r²SCAN run on Cu₅Si (P6̄2m, hexagonal), -3% uniaxial strain along [11-20], other dimensions held finished: lowest zone-center optical phonon frequency (negative if imaginary) = 112.3 cm-1
GGA-PBEsol run on LaZrPO₆ (P312, trigonal) finished: lowest zone-center optical phonon frequency (negative if imaginary) = 65.14 cm-1, ⟨ε_∞⟩ = 4.229, directionally averaged long-wavelength refractive index = 2.057, Δn (n_e − n_o) = -0.123
r²SCAN+D3(BJ)-ATM run on CdMgS₂ (Pmn2₁, orthorhombic), +1.2% uniaxial strain along [001] finished: lowest zone-center optical phonon frequency (negative if imaginary) = 48.43 cm-1, ⟨ε_∞⟩ = 4.517, directionally averaged long-wavelength refractive index = 2.125
rVV10 run on In2SnF4 (I4/mmm), on the lattice of In2PbF4 finished: lowest zone-center optical phonon frequency (negative if imaginary) = 31.62 cm-1
GFN1-xTB (tight binding) run on Sn₃SiGe₄ (Amm2, orthorhombic) finished: lowest zone-center optical phonon frequency (negative if imaginary) = 32.76 cm-1
PET-OMat-S (machine-learned potential) run on In₅As₃SO₂ (Pmm2, orthorhombic) finished: lowest zone-center optical phonon frequency (negative if imaginary) = 21.10 cm-1
HSE run on AgCuIn2Te4 (I-4), at 3 GPa finished: lowest zone-center optical phonon frequency (negative if imaginary) = 35.08 cm-1
r²SCAN run on beta-MoGe2 (I4/mmm), -1.6% uniaxial strain along [001] finished: lowest zone-center optical phonon frequency (negative if imaginary) = 188.5 cm-1
GGA-PBEsol run on Cd₂La₂Sb₂N (I4/mmm, tetragonal) finished: lowest zone-center optical phonon frequency (negative if imaginary) = 44.37 cm-1
PET-OMat-S (machine-learned potential) run on MgHgSe₂ (P4̄m2, tetragonal), +1.2% biaxial strain in the (001) plane finished: lowest zone-center optical phonon frequency (negative if imaginary) = 40.49 cm-1, isotropic average of the lattice thermal conductivity tensor at 300 K = 1.741 W/(m·K), phonon thermal conductivity perpendicular to the c-axis at 300 K = 2.023 W/(m·K), phonon thermal conductivity along the c-axis at 300 K = 1.176 W/(m·K), mean phonon thermal conductivity κ_ph at 300 K, excluding phonon-isotope scattering = 1.764 W/(m·K)
r²SCAN run on wolframite-type ScTaO₄ (P2/c, monoclinic), -2% uniaxial strain along [100] finished: lowest zone-center optical phonon frequency (negative if imaginary) = 115.8 cm-1, ⟨ε_∞⟩ = 4.663, directionally averaged long-wavelength refractive index = 2.159
r²SCAN run on β-Al₂TiO₅ (Cmcm, orthorhombic), +1% uniaxial strain along [001] finished: lowest zone-center optical phonon frequency (negative if imaginary) = 154.1 cm-1, ⟨ε_∞⟩ = 3.852, directionally averaged long-wavelength refractive index = 1.963 [experiment: unstrained Al2TiO5 (Cmcm): refractive index 2.025 (at 589 nm, least principal value)]
MACE-MPA-0 (machine-learned potential) run on Nb₄W₂Mo₃ (P3̄m1, trigonal) finished: lowest zone-center optical phonon frequency (negative if imaginary) = 112.8 cm-1
GAM run on CaCdAsH (P6₃mc, hexagonal), +1.5% uniaxial strain along [11-20], other dimensions held finished: lowest zone-center optical phonon frequency (negative if imaginary) = 51.83 cm-1
GGA-PBEsol run on rutile VO2 (P42/mnm) finished: lowest zone-center optical phonon frequency (negative if imaginary) = -245.3 cm-1
HSE06+D3 run on CSbO₃ (R3̄m, rhombohedral) finished: lowest zone-center optical phonon frequency (negative if imaginary) = -168.4 cm-1